First-principles data

compound & space group & functional & result \\
\hline
LaPt3Ga4 & P4/mmm & r2SCAN meta-GGA & mean atoms-in-molecules (AIM) charge on La 1.70 e; mean atoms-in-molecules (AIM) charge on Pt -1.37 e; mean atoms-in-molecules (AIM) charge on Ga 0.61 e \\
orthorhombic Nb$_{14}$WSb & Cmmm & r2SCAN meta-GGA & mean atoms-in-molecules (AIM) charge on Nb 0.14 e; mean atoms-in-molecules (AIM) charge on W -0.85 e; mean atoms-in-molecules (AIM) charge on Sb -1.05 e \\
BaSeF6 & R-3m & r2SCAN meta-GGA & mean atoms-in-molecules (AIM) charge on Ba 1.81 e; mean atoms-in-molecules (AIM) charge on Se 2.32 e; mean atoms-in-molecules (AIM) charge on F -0.69 e \\
trigonal FrBiMnCl$_{6}$ & P312 & r²SCAN+U+rVV10 & mean atoms-in-molecules (AIM) charge on Fr 0.91 e; mean atoms-in-molecules (AIM) charge on Bi 1.77 e; mean atoms-in-molecules (AIM) charge on Mn 1.46 e; mean atoms-in-molecules (AIM) charge on Cl -0.69 e \\
monoclinic Tl$_{3}$PrNd$_{2}$Se$_{6}$ & C2/m & r²SCAN+rVV10 & mean atoms-in-molecules (AIM) charge on Tl 0.57 e; mean atoms-in-molecules (AIM) charge on Pr 1.87 e; mean atoms-in-molecules (AIM) charge on Nd 1.86 e; mean atoms-in-molecules (AIM) charge on Se -1.22 e \\
HgSb2Se4 & C2/m & r²SCAN+rVV10 & mean atoms-in-molecules (AIM) charge on Hg 0.41 e; mean atoms-in-molecules (AIM) charge on Sb 1.03 e; mean atoms-in-molecules (AIM) charge on Se -0.62 e \\
orthorhombic Cs$_{2}$Te$_{2}$O$_{5}$ & Pbca & r2SCAN meta-GGA & mean atoms-in-molecules (AIM) charge on Cs 0.87 e; mean atoms-in-molecules (AIM) charge on Te 2.26 e; mean atoms-in-molecules (AIM) charge on O -1.25 e \\
tetragonal Zr$_{2}$CoPdCu$_{2}$In$_{2}$ & P$\bar{4}$m2 & r2SCAN meta-GGA & mean atoms-in-molecules (AIM) charge on Zr 1.50 e; mean atoms-in-molecules (AIM) charge on Co -0.71 e; mean atoms-in-molecules (AIM) charge on Pd -1.14 e; mean atoms-in-molecules (AIM) charge on Cu -0.58 e; mean atoms-in-molecules (AIM) charge on In 0.01 e \\
monoclinic C$_{12}$H$_{16}$N$_{2}$ & P2$_{1}$/c & r²SCAN+rVV10 & mean atoms-in-molecules (AIM) charge on C 0.14 e; mean atoms-in-molecules (AIM) charge on H 0.05 e; mean atoms-in-molecules (AIM) charge on N -1.29 e \\
tetragonal HfZrPd$_{2}$Cu$_{2}$In$_{2}$ & P$\bar{4}$m2 & r2SCAN meta-GGA & mean atoms-in-molecules (AIM) charge on Hf 1.63 e; mean atoms-in-molecules (AIM) charge on Zr 1.58 e; mean atoms-in-molecules (AIM) charge on Pd -1.20 e; mean atoms-in-molecules (AIM) charge on Cu -0.53 e; mean atoms-in-molecules (AIM) charge on In 0.12 e \\
monoclinic Fr$_{2}$MnBr$_{4}$ & P2$_{1}$/m & r²SCAN+U+rVV10 & mean atoms-in-molecules (AIM) charge on Fr 0.86 e; mean atoms-in-molecules (AIM) charge on Mn 1.27 e; mean atoms-in-molecules (AIM) charge on Br -0.75 e \\
monoclinic Ca$_{3}$Ag$_{4}$Si$_{2}$ & C2/m & r2SCAN meta-GGA & mean atoms-in-molecules (AIM) charge on Ca 1.43 e; mean atoms-in-molecules (AIM) charge on Ag -0.72 e; mean atoms-in-molecules (AIM) charge on Si -0.70 e \\